Formula  Space group  System  Functional  Lattice constant a [Å]  Lattice constant c [Å]  Density [g/cm³]  Mean distance to the nearest neighbour [Å]  Shortest distance from Fe to its first shell of neighbours [Å]  Longest distance from Fe to its first shell of neighbours [Å]
FeZnTe2  P-4m2  +1.2% uniaxial strain along [110]  rev-vdW-DF2  4.054  6.077  6.261  2.661  2.661  2.891